{"compound": "tetragonal Pt2Ni3", "space_group": "I4/mmm", "system": "Cu_Pt, on 1 of 10 sublattice sites", "method": "r2SCAN+rVV10", "substitution energy [eV]": -0.05}
{"compound": "monoclinic La2Fe2Al2C", "space_group": "C2/m", "system": "Lu_La, on 1 of 8 sublattice sites", "method": "DFT (r2SCAN)", "substitution energy [eV]": 0.02}
{"compound": "tetragonal Ca2Ru3CoB4", "space_group": "P-4m2", "system": "Cu_Ru (site 3 of 3), on 1 of 12 sublattice sites", "method": "DFT (r2SCAN)", "substitution energy [eV]": 0.38}
{"compound": "tetragonal Zr5Ni4Al", "space_group": "P4/m", "system": "Sc_Zr (4-fold site), on 1 of 15 sublattice sites", "method": "hybrid DFT (HSE06)", "substitution energy [eV]": -0.26}
{"compound": "orthorhombic MoIr2Rh", "space_group": "Cmcm", "system": "Cu_Rh, on 1 of 8 sublattice sites", "method": "DFT (PBEsol)", "substitution energy [eV]": 1.12}
{"compound": "MoSi2-type Ti2Pd", "space_group": "I4/mmm", "system": "Al substituting for Pd, 1 in 9", "method": "hybrid DFT (HSE06)", "substitution energy [eV]": 0.79}
{"compound": "Rh2Ni2AsP", "space_group": "P4mm", "system": "Ir substituting for Rh (next to 1 P), 1 in 8", "method": "DFT (r2SCAN)", "substitution energy [eV]": 0.89}
{"compound": "tetragonal Hf4PtPd", "space_group": "P4/mmm", "system": "Al_Pt, on 1 of 4 sublattice sites", "method": "PET-OMat-S (machine-learned potential)", "substitution energy [eV]": 1.79}
{"compound": "VAl2", "space_group": "Fddd", "system": "Zn substituting for Al (next to 8 Al and 4 V), 1 in 32", "method": "DFT (PBEsol)", "remark": "doubtful: it relaxed to a cell whose proportions differ from the given one's by over 8%", "substitution energy [eV]": 0.06}
{"compound": "monoclinic Cu2SiS3", "system": "Fe_Si, on 1 of 6 sublattice sites", "method": "hybrid DFT (HSE06)", "remark": "doubtful: it includes the strain energy of another functional's geometry", "substitution energy [eV]": 0.97}
{"compound": "monoclinic Be2Cd2Zn3S7", "space_group": "Cm", "system": "In_Cd (site 2 of 2), on 1 of 6 sublattice sites", "method": "vdW-DF2", "remark": "doubtful: it includes the strain energy of another functional's geometry", "substitution energy [eV]": 1.13}
{"compound": "Heusler MnCo2Ge", "system": "In_Ge, on 1 of 8 sublattice sites", "method": "DFT (r2SCAN)", "substitution energy [eV]": 1.35}